Simulation summary

rhombohedral Cd5SeTe4 (space group R3m), -3% biaxial strain in (0001), no Poisson relaxation
functional: Stillinger-Weber (force field)
elastic strain energy: 20.37 meV/atom
⟨σ_∥⟩ (tension positive): -3.479 GPa

lime (calcium oxide), -1% (110) biaxial strain
functional: LDA
elastic strain energy: 2.218 meV/atom
⟨σ_∥⟩ (tension positive): -2.743 GPa